We ran a mean-field microkinetic model on optB88-vdW//rev-vdW-DF2 (worse than guessing on published processes) on thermal atomic layer deposition of RuAl from Ru(CO)₅ followed by Al(C₂H₅)₃ on the Al-terminated RuAl(100) surface (doses: 10 Pa for 2 s then 100 Pa for 10 s, with 5 s purges) (remark: this model missed its lab check; growth from the precursor alone may be false; the model has no sink for the precursor's carbon, so any that stays limits growth; no growth of RuAl, with solid Al2O3 favoured; that may be false, as this functional puts deposition too far uphill; the co-reactant alone keeps depositing its own metal) and found that its net areal density of Al atoms added per cycle at 300 °C is 0.00 atoms/nm² and its net areal density of Ru atoms added per cycle at 300 °C is 0.00 atoms/nm². We ran a mean-field microkinetic model on optB88-vdW//rev-vdW-DF2 (worse than guessing on published processes) on three-step thermal ALD of IrAl with Ir(CH₂CHCH₂)₃, Al(CH₃)₃ and H₂ pulses, in that order, on IrAl(110) with mixed Al–Ir termination (doses: 10 Pa for 2 s then 100 Pa for 10 s then 100 Pa for 10 s, with 5 s purges) (remark: this model missed its lab check; the model has no sink for the precursor's carbon, so any that stays limits growth; self-limited growth, off the film's composition, with solid C favoured) and found that its net areal density of Al atoms added per cycle at 200 °C is 0.029 atoms/nm², its net areal density of Ir atoms added per cycle at 200 °C is 1.3 atoms/nm², its net areal density of Al atoms added per cycle at 300 °C is 2.0 atoms/nm² and its net areal density of Ir atoms added per cycle at 300 °C is 1.3 atoms/nm². When thermal ALD of Al₃Sc on Al/Sc-terminated Al₃Sc(111) using ScCl₃ and then Al(CH₃)₃ (doses: 10 Pa for 2 s then 100 Pa for 10 s, with 5 s purges) is calculated with a mean-field microkinetic model on optB88-vdW//rev-vdW-DF2 (worse than guessing on published processes) (remark: this model missed its lab check; saturation is unsure, as dense layers rebuild the surface; the cycles deposit an excess of the co-reactant's metal, with solid C favoured; the co-reactant alone keeps depositing its own metal), the net areal density of Al atoms added per cycle at 400 °C is 1.0 atoms/nm² and the net areal density of Sc atoms added per cycle at 400 °C is 0.00 atoms/nm². When thermal ALD of CuAl2 on Al-terminated θ-CuAl2(001) from Cu(dmap)2, then Al(CH3)3, then H2 (doses: 10 Pa for 2 s then 100 Pa for 10 s then 100 Pa for 10 s, with 5 s purges, dmap: 1-dimethylamino-2-propoxide) is calculated with a mean-field microkinetic model on optB88-vdW//rev-vdW-DF2 (worse than guessing on published processes) (remark: this model missed its lab check; the precursor already loosens a ligand as it lands; the model has no sink for the precursor's carbon, so any that stays limits growth; saturation is unsure, as dense layers rebuild the surface; no growth of CuAl2, with solid AlN favoured; that may be false, as this functional puts deposition too far uphill; not yet steady), the net areal density of Al atoms added per cycle at 100 °C is -0.045 atoms/nm² and the net areal density of Cu atoms added per cycle at 100 °C is -0.012 atoms/nm². We ran a mean-field microkinetic model on optB88-vdW//rev-vdW-DF2 (worse than guessing on published processes) on three-step thermal ALD of NiAl with Ni(CO)₄, AlI₃ and H₂ pulses, in that order, on NiAl(110) with mixed Al–Ni termination (doses: 10 Pa for 2 s then 100 Pa for 10 s then 100 Pa for 10 s, with 5 s purges) (remark: this model missed its lab check; growth from the precursor alone may be false; the model has no sink for the precursor's carbon, so any that stays limits growth; unlimited, CVD-like growth from an endless supply of gas, off the film's composition; the precursor alone deposits more if its residues can form a compound) and found that its net areal density of Al atoms added per cycle at 300 °C is 3.4 atoms/nm², its net areal density of Ni atoms added per cycle at 300 °C is 3500 atoms/nm², its net areal density of Al atoms added per cycle at 400 °C is 98 atoms/nm² and its net areal density of Ni atoms added per cycle at 400 °C is 1500 atoms/nm². We ran a mean-field microkinetic model on optB88-vdW//rev-vdW-DF2 (worse than guessing on published processes) on thermal ALD of Al3Ti on Al-terminated Al3Ti(110) from Ti(N(CH3)2)3Cp, then Al(CH3)3 (doses: 10 Pa for 2 s then 100 Pa for 10 s, with 5 s purges) (remark: this model missed its lab check; the model has no sink for the precursor's carbon, so any that stays limits growth; saturation is unsure, as dense layers rebuild the surface; the cycles deposit an excess of the co-reactant's metal, with solid AlN favoured; the co-reactant alone keeps depositing its own metal) and found that its net areal density of Al atoms added per cycle at 400 °C is 2.8 atoms/nm² and its net areal density of Ti atoms added per cycle at 400 °C is 0.00 atoms/nm². We ran a mean-field microkinetic model on r2SCAN+rVV10//rev-vdW-DF2 (worse than guessing on published processes) on thermal ALD of TiAl on Al-terminated γ-TiAl(110) from TiCpCl3, then Al(CH3)2Cl, then H2 (doses: 10 Pa for 2 s then 100 Pa for 10 s then 100 Pa for 10 s, with 5 s purges) (remark: this model missed its lab check; the model has no sink for the precursor's carbon, so any that stays limits growth; saturation is unsure, as dense layers rebuild the surface; the slab's lower magnetic state isn't used; the cycles deposit an excess of the co-reactant's metal, with solid C favoured; the co-reactant alone keeps depositing its own metal) and found that its net areal density of Al atoms added per cycle at 300 °C is 1.1 atoms/nm², its net areal density of Ti atoms added per cycle at 300 °C is 0.00 atoms/nm², its net areal density of Al atoms added per cycle at 400 °C is 66 atoms/nm² and its net areal density of Ti atoms added per cycle at 400 °C is 0.00 atoms/nm². When thermal ALD of Al3Ta on Al-terminated Al3Ta(110) from Ta(CH3O)5, then AlH3(N(CH3)3) (doses: 10 Pa for 2 s then 100 Pa for 10 s, with 5 s purges) is calculated with a mean-field microkinetic model on rev-vdW-DF2 (worse than guessing on published processes) (remark: this model missed its lab check; the model has no sink for the precursor's carbon, so any that stays limits growth; some by-products' volatility is assumed; saturation is unsure, as dense layers rebuild the surface; no growth of Al3Ta, with solid Al2O3 favoured; that may be false, as this functional puts deposition too far uphill; the co-reactant alone keeps depositing its own metal), the net areal density of Al atoms added per cycle at 100 °C is 0.78 atoms/nm² and the net areal density of Ta atoms added per cycle at 100 °C is 0.11 atoms/nm². We ran a mean-field microkinetic model on r2SCAN+rVV10//rev-vdW-DF2 (worse than guessing on published processes) on thermal ALD of CoAl on Al/Co-terminated CoAl(110) from Co(EtCp)2, then AlH(CH3)2 (doses: 10 Pa for 2 s then 100 Pa for 10 s, with 5 s purges) (remark: this model missed its lab check; the model has no sink for the precursor's carbon, so any that stays limits growth; the slab's lower magnetic state isn't used; the cycles deposit an excess of the co-reactant's metal, with solid C favoured; the co-reactant alone keeps depositing its own metal) and found that its net areal density of Al atoms added per cycle at 300 °C is 71 atoms/nm² and its net areal density of Co atoms added per cycle at 300 °C is 0.00 atoms/nm². We ran a mean-field microkinetic model on RPBE//rev-vdW-DF2 (worse than guessing on published processes) on thermal ALD of RhAl on Al/Rh-terminated RhAl(110) from [RhCl(CO)2]2, then Al(C2H5)3 (doses: 10 Pa for 2 s then 100 Pa for 10 s, with 5 s purges) (remark: this model missed its lab check; growth from the precursor alone may be false; the model has no sink for the precursor's carbon, so any that stays limits growth; self-limited growth, off the film's composition, with solid C favoured; not yet steady) and found that its net areal density of Al atoms added per cycle at 200 °C is 0.00 atoms/nm² and its net areal density of Rh atoms added per cycle at 200 °C is 0.43 atoms/nm².